We ran HISS on ordered In0.8Ga0.2As0.2Sb0.8 (010) (Imm2, no. 44) (9.0 Å film) and found that its theoretical minimum direct band gap is 1.239 eV.